{"compound": "antipolar orthorhombic (Pbca) ZrO2 with Sc on 12.5% of the cation sites and Ta on 12.5% of the cation sites", "system": "stress-free, one quasi-random Zr24Sc4Ta4O64 cell", "method": "r2SCAN", "remark": "not checked against measurements", "shortest edge of the pseudocubic cell [Å]": 5.012, "middle edge of the pseudocubic cell [Å]": 5.072, "longest edge of the pseudocubic cell [Å]": 5.237}
{"compound": "indium-doped HfO2, monoclinic P21/c polymorph, 18.8% cation-site substitution, 4.69% of O sites vacant as compensation", "system": "fully relaxed, single Hf26In6O61 SQS", "method": "r2SCAN", "remark": "not checked against measurements", "shortest edge of the pseudocubic cell [Å]": 5.161, "middle edge of the pseudocubic cell [Å]": 5.172, "longest edge of the pseudocubic cell [Å]": 5.313}
{"compound": "antipolar Pbca-ZrO2 with 18.8% of the host cations replaced by antimony and 4.69% of the oxygen sites left vacant to compensate", "system": "fully relaxed, single Zr26Sb6O61 SQS", "method": "r²SCAN+rVV10", "remark": "not checked against measurements; a more distorted form of the stress-free antipolar phase is lower", "shortest edge of the pseudocubic cell [Å]": 5.090, "middle edge of the pseudocubic cell [Å]": 5.133, "longest edge of the pseudocubic cell [Å]": 5.294}
{"compound": "Si-substituted HfO2 with the tetragonal P42/nmc structure and an Si cation fraction of 6.25%", "system": "in-plane lattice fixed to the polar phase's (001) plane at -3% biaxial strain, most stable orientation of this phase, one Hf30Si2O64 special quasirandom structure", "method": "r2SCAN", "remark": "not checked against measurements; the tetragonal cell is distorted, and is tetragonal only on average", "shortest edge of the pseudocubic cell [Å]": 4.847, "middle edge of the pseudocubic cell [Å]": 5.139, "longest edge of the pseudocubic cell [Å]": 5.291}
{"compound": "P21/c phase of HfO2", "system": "epitaxially strained to the (101) plane of the polar phase at +1% biaxial strain, in its own lowest-energy orientation", "method": "PBEsol", "remark": "not checked against measurements; the monoclinic phase is strongly distorted", "shortest edge of the pseudocubic cell [Å]": 5.068, "middle edge of the pseudocubic cell [Å]": 5.121, "longest edge of the pseudocubic cell [Å]": 5.529}
{"compound": "monoclinic (P21/c) ZrO2 with La on 12.5% of the cation sites and compensating vacancies on 3.12% of the O sites, with the dopants filling adjacent cation planes in turn, normal to the polar phase's a axis", "system": "no external stress, supercell composition Zr28La4O62", "method": "r²SCAN+rVV10", "remark": "not checked against measurements", "shortest edge of the pseudocubic cell [Å]": 5.213, "middle edge of the pseudocubic cell [Å]": 5.226, "longest edge of the pseudocubic cell [Å]": 5.370}
{"compound": "P21/c phase of ZrO2", "system": "at the equilibrium lattice parameters", "method": "HSE06", "shortest edge of the pseudocubic cell [Å]": 5.150, "middle edge of the pseudocubic cell [Å]": 5.197, "longest edge of the pseudocubic cell [Å]": 5.324}
{"compound": "non-polar orthorhombic (Pbcn) HfO2 with Te on 6.25% of the cation sites", "system": "stress-free, one quasi-random Hf30Te2O64 cell", "method": "r2SCAN", "remark": "not checked against measurements", "shortest edge of the pseudocubic cell [Å]": 4.933, "middle edge of the pseudocubic cell [Å]": 5.239, "longest edge of the pseudocubic cell [Å]": 5.736}
{"compound": "monoclinic (P21/c) HfO2 with Sr on 9.38% of the cation sites and compensating vacancies on 4.69% of the O sites", "system": "stress-free, one quasi-random Hf29Sr3O61 cell", "method": "r²SCAN+rVV10", "remark": "not checked against measurements", "shortest edge of the pseudocubic cell [Å]": 5.156, "middle edge of the pseudocubic cell [Å]": 5.184, "longest edge of the pseudocubic cell [Å]": 5.324}
{"compound": "tetragonal (P42/nmc) ZrO2:Al,F with Al at a cation-site fraction of 6.25% and F at an anion-site fraction of 3.12%", "system": "fully relaxed, single Zr30Al2O62F2 SQS", "method": "LDA", "remark": "not checked against measurements", "shortest edge of the pseudocubic cell [Å]": 5.021, "middle edge of the pseudocubic cell [Å]": 5.022, "longest edge of the pseudocubic cell [Å]": 5.121}
{"compound": "antipolar Pbca-ZrO2 with 6.25% of the host cations replaced by gallium and 1.56% of the oxygen sites left vacant to compensate", "system": "fully relaxed, single Zr30Ga2O63 SQS", "method": "LDA", "remark": "not checked against measurements", "shortest edge of the pseudocubic cell [Å]": 4.978, "middle edge of the pseudocubic cell [Å]": 5.030, "longest edge of the pseudocubic cell [Å]": 5.189}
{"compound": "non-polar Pbcn phase of Hf0.5Zr0.5O2 with 3.12% of the cations replaced by Zn and 1.56% of the O sites vacant for charge compensation", "system": "fully relaxed, single Zr16Hf15ZnO63 SQS", "method": "r²SCAN+rVV10", "remark": "not checked against measurements", "shortest edge of the pseudocubic cell [Å]": 4.978, "middle edge of the pseudocubic cell [Å]": 5.187, "longest edge of the pseudocubic cell [Å]": 5.633}
{"compound": "monoclinic (P21/c) HfO2 with Co on 9.38% of the cation sites and compensating vacancies on 4.69% of the O sites", "system": "stress-free, one quasi-random Hf29Co3O61 cell", "method": "LDA", "remark": "not checked against measurements", "shortest edge of the pseudocubic cell [Å]": 5.057, "middle edge of the pseudocubic cell [Å]": 5.082, "longest edge of the pseudocubic cell [Å]": 5.226}
{"compound": "ZrO2 in the tetragonal P42/nmc phase with 6.25% lanthanum and 6.25% niobium substitution on the cation sublattice", "system": "in-plane lattice fixed to the polar phase's (001) plane at -2% biaxial strain, most stable orientation of this phase, one Zr28La2Nb2O64 special quasirandom structure", "method": "LDA", "remark": "not checked against measurements", "shortest edge of the pseudocubic cell [Å]": 4.951, "middle edge of the pseudocubic cell [Å]": 5.126, "longest edge of the pseudocubic cell [Å]": 5.142}
{"compound": "polar orthorhombic Hf0.5Zr0.5O2 (space group 29) with cation-site Ca at 3.12% and compensating O vacancies on 1.56% of the O sublattice", "system": "in-plane lattice fixed to the polar phase's (111) plane at 0% biaxial strain, most stable orientation of this phase, one Zr16Hf15CaO63 special quasirandom structure", "method": "r²SCAN+rVV10", "remark": "not checked against measurements", "shortest edge of the pseudocubic cell [Å]": 5.049, "middle edge of the pseudocubic cell [Å]": 5.083, "longest edge of the pseudocubic cell [Å]": 5.251}
{"compound": "aluminum-doped Hf0.5Zr0.5O2, monoclinic P21/c polymorph, 6.25% cation-site substitution, 1.56% of O sites vacant as compensation", "system": "in-plane lattice fixed to the polar phase's (111) plane at -2% biaxial strain, most stable orientation of this phase, one Hf15Zr15Al2O63 special quasirandom structure", "method": "r²SCAN+rVV10", "remark": "not checked against measurements; the monoclinic phase is strongly distorted", "shortest edge of the pseudocubic cell [Å]": 5.024, "middle edge of the pseudocubic cell [Å]": 5.146, "longest edge of the pseudocubic cell [Å]": 5.316}